Simulation summary

Calculations on the fluorine interstitial (F_i) in beta-gallium sesquioxide with r2SCAN with HSE06 band edges (remark: a lower state may be missing; such peaks were too low in GaN) yield a PL peak position for radiative electron capture by the 0 charge state of 1.11 eV.

With RPBE//rev-vdW-DF2, we obtain for an adlayer of CO on Hf/N-terminated HfN(100) (1.03 nm² cell) (remark: not checked against measurements) an adsorption energy per adsorbate averaged over the adlayer, 1.0 per square nanometre, negative if bound of -0.59 eV, an adsorption energy per adsorbate averaged over the adlayer, 3.9 per square nanometre, negative if bound of -0.76 eV, an adsorption energy per adsorbate averaged over the adlayer, 5.8 per square nanometre, negative if bound of -0.73 eV, an adsorption energy per adsorbate averaged over the adlayer, 7.8 per square nanometre, negative if bound of -0.70 eV, an adsorption energy per adsorbate averaged over the adlayer, 9.7 per square nanometre, negative if bound of -0.67 eV and an adsorption energy per adsorbate averaged over the adlayer, 10.7 per square nanometre, negative if bound of -0.54 eV.

With transition-state theory on optB88-vdW//r2SCAN+rVV10, we obtain for the reaction HfCp(NMe2)3 → Hf(C5H5)(NMe2)2* + NMe2* (HfCp(NMe2)3 = (cyclopentadienyl)tris(dimethylamido)hafnium) at a full inhibitor layer of butylamine (bound by BuNH2 → C4H10N* + ½ H2; 6.1 per nm²), less one molecule per cell, on clean W(110) (1.48 nm² slab cell, gas phase at 10 Pa) (remark: not checked against measurements; from a constrained structure, not a true saddle; the final products' energy is unknown; with estimated vibrations) a log10 of net reaction events per site per second at 150 °C, disregarding competing reactions of -85.7, a log10 of net reaction events per site per second at 250 °C, disregarding competing reactions of -70.7 and a log10 of net reaction events per site per second at 350 °C, disregarding competing reactions of -60.5.

Calculations on an isolated [10-10] nanowire with a diameter of 1.65 nm, made of hexagonal osmium (#194) (72 atoms per unit cell) with PBEsol on rescaled r2SCAN geometries (remark: not checked against measurements) yield an energy ΔE above the bulk crystalline phase (T = 0 K) of 0.887 eV atom⁻¹ and an excess energy per unit nominal surface area at 0 K of 4.19 J/m^2.

With rev-vdW-DF2//r2SCAN+rVV10, we obtain for the reaction [C5H9O2]* + Mo(CO)6 → [C5H9O2]Mo(CO)5* + CO at a full inhibitor layer of pivalic acid (bound by tBuCOOH + OH* → C5H9O2* + H2O; 3.6 per nm²) on OH-terminated amorphous Al2O3 (7.2 OH nm⁻²) (A = 1.11 nm² per cell) (remark: not checked against measurements; one patch of a glass that a learned potential made; the slab has a lower form) an ETS − E(separated reactants) of 1.55 eV, an activation energy Ea referenced to the adsorbed state of 1.86 eV, a ΔEr for forming the adsorbed products from the non-interacting reactants of 1.19 eV and an overall reaction energy, separated reactants to separated products of 1.33 eV.

With r2SCAN+rVV10, we obtain for polar o-HfO2 (011) (bulk Pmn2_1, free-standing slab, 5 cation layers) (indexed using lattice constants 3.4 × 5.1 × 3.8 Å, F⁻ addition at the (+) surface and O-to-F exchange at the (−) surface, 1 of each per lateral cell of 43 Å²) (remark: not checked against measurements; it may have no barrier to the lower form; only metastable; the k-mesh can miss a band edge) an ionization potential (IP) on the positive-polarization side of 7.85 eV, an ionization energy of the negative polar surface of 7.43 eV, an EA (positive polar face) of 3.99 eV, an E_vac − E_CBM at the negative polar face of 3.57 eV and a theoretical bandgap energy (counting any surface states) of 3.86 eV.

With ωB97X-D3(BJ), we obtain for gaseous Fe(CO)4(NH3) (name: amminetetracarbonyliron) a zero-point vibrational energy (ZPVE) of 1.999 eV.

With r2SCAN with HSE06 band edges, we obtain for the chlorine interstitial (Cl_i) in rhombohedral barium metatitanate (#160) (remark: a lower state may be missing; the guest may have taken a host atom's site; the host's gap is unsure; the carriers probably lie mostly on the host's atoms) a (-/+) transition level above the valence band of 2.70 eV and a (-/+) transition level below the conduction band of 1.26 eV.

With DD-PBE0, we obtain for a single H2O inserted into amorphous In-Ga-Zn oxide (3:2:1 cation ratio) as an intact molecule or an OH pair (at a site beside a void where it rests at charge 0 as two hydroxyls, with O bonded to Ga at 1.85 Å, In at 2.07 Å, and O bonded to Ga at 1.98 Å, In at 2.22 Å, In at 2.53 Å, Fermi level at the conduction band minimum, against water vapour) (remark: a learned potential made the glass; not checked against measurements, and a related check on crystals missed; without dispersion; one site in one model) a formation energy in charge state 0 of -0.51 eV.

With ωB97X-D3(BJ), we obtain for the gas-phase protolysis WCl6 + CH3OH → W(CH3O)Cl5 + HCl an entropy of reaction at 298 K and 1 bar of 1.2 J/(mol K) and a ΔZPE of reaction of -8.6 kJ/mol.

With harmonic transition-state theory on RPBE//rev-vdW-DF2, we obtain for the reaction PF3* → PF2* + F* on Rh(211) a log10 of the rate constant of the forward reaction in s⁻¹ at 200 °C of 1.6, a log10 of the rate constant of the forward reaction in s⁻¹ at 300 °C of 3.5, a log10 of the rate constant of the forward reaction in s⁻¹ at 400 °C of 4.9, a log10 kb (s⁻¹ per site, unit coverages) at 300 °C of 3.0 and a reactive sticking coefficient at 300 °C (log10) of -1.7.

Calculations on MnP-type PtSi(010) roughened by 0.5 monolayer of its own atoms on random lattice sites (mean of 2 samples, 134 Å² surface cell) with r2SCAN + Boltzmann transport (remark: this method missed its lab check on pure metals) yield a 1 - p (0 for a specular surface) of 0.860, a thickness-normalized surface resistivity contribution, Δρ·t per surface, thick film, current-direction average of 25.04 μΩ cm nm, a one surface's contribution to (ρ − ρ0)d in a thick film with current along [100] of 24.12 μΩ cm nm and a one surface's contribution to (ρ − ρ0)d in a thick film with current along [001] of 25.97 μΩ cm nm.

With DFT-PBEsol, we obtain for CaHg3 (P63/mmc) (r2SCAN structure) a ballistic conductance per unit area across the (0001) plane of 0.623 ×10¹⁵ S/m², a ballistic conductance per unit area across the (10-10) plane of 0.559 ×10¹⁵ S/m², a ballistic conductance per unit area across the (11-20) plane of 0.577 ×10¹⁵ S/m² and a ballistic conductance per unit area across the (10-11) plane of 0.615 ×10¹⁵ S/m².

Calculations on the nickel interstitial (Ni_i) in germanium (in the lowest-energy configuration along its migration path) with DFT-PBEsol (remark: the same calculation in r2SCAN missed its lab check) yield an algebraically smallest eigenvalue of Pij, the elastic dipole tensor, in the 0 charge state (positive if the crystal expands) of 2.3 eV, a middle principal value of the elastic dipole tensor Pij at q = 0 (positive = expands the crystal) of 2.3 eV and a maximum eigenvalue of the elastic dipole tensor Pij for q = 0 (positive = expansive) of 5.0 eV.

Calculations on a Si dangling bond (backed by three Si, a model of the Pb1 centre) with added O near the interface of Si4O5N2/Si(001) (at a depth of 1.1 Å in the Si from interface 2) with DFT-r2SCAN (remark: one site in one model; one charge is only metastable; a lower structure may be missing; the passivant also bonds to other atoms; a nearby site is lower; a lower state of another sort isn't counted; includes a wider rearrangement of the stack; the same calculation in HSE06 missed its lab check) yield a +1/0 CTL with respect to the VBM of Si of -0.09 eV, a +1/-1 CTL with respect to the VBM of Si of -0.19 eV and a 0/-1 CTL with respect to the VBM of Si of -0.29 eV.

With DFT-r2SCAN, we obtain for m-Hf0.25Zr0.75O2 (space group P21/c) with uncompensated oxygen vacancies at 6.25% of oxygen sites (cell and ions relaxed to zero stress, single Zr24Hf8O60 SQS cell) (remark: not checked against measurements) a shortest pseudocubic lattice parameter of 5.129 Å, a pseudocubic lattice parameter bpc, with apc ≤ bpc ≤ cpc of 5.215 Å and a maximum pseudocubic lattice parameter of 5.295 Å.

Calculations on an O atom (bonded to 1 In, 1 Ga and 1 Zn; 3.95 Å from the defect) at an O vacancy (charge +2; the missing O was bonded to 2 In and 2 Zn; nearest metals In at 2.2 Å, In at 2.4 Å, Zn at 2.7 Å, Zn at 2.9 Å and Zn at 3.1 Å) in amorphous phase of InGaZnO4 (270 K/ps quench) with LAK on r2SCAN geometries (remark: such values missed their lab check; a learned potential made the glass) yield an oxygen-17 quadrupolar coupling C_Q of 4.07 MHz.

With DFT-HSE06, we obtain for wurtzite AlN with Sb on 33.3% of the cation sites (stress-free, one quasi-random Al32Sb16N48 cell) a piezoelectrically stiffened longitudinal sound velocity along the c axis of 7.41 km s⁻¹.

Calculations on a Si atom (in ClSi; bonded to Cl, and to 3 Ru of the surface) of reacted SiCl2 (split into ClSi (on Ru) and Cl (on Ru)) on clean Ru(0001) (surface coverage 0.99 nm⁻²) with r2SCAN ΔSCF on r2SCAN+rVV10 geometries (remark: not checked against measurements; other products may be lower) yield a Si 2p3/2 binding energy shift relative to Si bonded to 2 Cl in gas-phase SiCl2, with the work function of the adsorbate-free surface added of -4.83 eV, an initial-state contribution to ΔCEBE(Si 2p3/2) w.r.t. Si bonded to 2 Cl in an isolated SiCl2 molecule, with the work function φ of the adsorbate-free slab added of -0.87 eV and a core-hole screening part of ΔEB(Si 2p3/2) relative to Si coordinated by 2 Cl in SiCl2(g), with the adsorbate-free work function Φ added of -3.96 eV.

With DFT-PBEsol, we obtain for a 4-atom Rh cluster on bare θ-TaN(0001), ending in Ta (lowest form found, unreacted with the surface) (remark: the same calculation in r2SCAN+rVV10 missed its lab check; a larger cell may hold a lower, longer shape) an average adatom–adatom binding energy per atom of the cluster, isolated-adatom reference (positive = attractive) of -0.03 eV, an energy cost of splitting off one atom as an isolated adatom of -0.06 eV, a ΔE per atom relative to bulk metal of -0.83 eV, an Eb/n relative to isolated gas-phase atoms (positive = bound) of 7.50 eV and a fragmentation energy into adsorbed clusters of 2 and 2 atoms of 0.09 eV.

Calculations on NaCl-type lanthanum monotelluride (relaxed using the r2SCAN functional) with HSE06 + Boltzmann transport with a constant mean free path (remark: not checked against measurements; without dispersion, so weakly bound layers or chains may lie too far apart) yield a transverse orbital magnetoresistance Δρ/ρ at Bλ = 100 T nm (averaged over three axes) of 0.69 %, a transverse orbital magnetoresistance Δρ/ρ at Bλ = 1000 T nm (averaged over three axes) of 12 %, a longitudinal orbital MR (three-axis average, field × mean free path = 100 T nm) of 0.42 % and a longitudinal orbital MR (three-axis average, field × mean free path = 1000 T nm) of 2.7 %.

Calculations on Si–Si bond cleavage by aqueous HF2⁻ at the (100)-like SiHF-Si edge site of the H-terminated Si10 cage cluster (explicit solvation by 3 further H2O, 1 mol dm⁻³ etchant, associative mechanism as an alternative to the lowest route found) with r2SCAN-D4/SMD//B3LYP-D4 (remark: this method missed its lab check; rough, as a constrained structure stands in for a saddle) yield an activation free energy at 25 °C (largest rise from the reactants or any earlier minimum) of 57.6 kJ/mol.

With r2SCAN + T-matrix and Boltzmann transport, we obtain for the boron interstitial (B_i) in indium monophosphide (charge state +1, free-carrier scattering neglected, defect concentration 1 × 10²⁰ cm⁻³) (remark: this method missed its lab check on dopants that give free carriers; the defect's scattering is probably a little low) a mean inverse phonon lifetime at 0.5 THz from defect-induced force-constant changes alone of 0.088 ns⁻¹, a mean inverse phonon lifetime at 1 THz from defect-induced force-constant changes alone of 4.4 ns⁻¹, a mean inverse phonon lifetime at 1.5 THz from defect-induced force-constant changes alone of 90 ns⁻¹, a mean inverse phonon lifetime at 2 THz from defect-induced force-constant changes alone of 49 ns⁻¹ and a mean inverse phonon lifetime at 3 THz from defect-induced force-constant changes alone of 36 ns⁻¹.

With RPBE, we obtain for substitutional zinc on the aluminum site (Zn_Al) in B2 nickel monoaluminide (#221) (remark: not checked against measurements) a principal value of the isotropic elastic dipole tensor, P (positive = expansive) of 0.2 eV.